DFT results

PBEsol gives Cu2ScMg (P63/mmc, #194) an incompressibility of 88 GPa.